Calculated properties

formula & symmetry & case & theory & mean atomic volume [Å3/atom] \\
\hline
tetragonal Al2 Ge1 Se1 & I$\bar{4}$2d & biaxial ε$_∥$ = +1%, (001) plane & SevenNet-0 (machine-learned potential) & 24 \\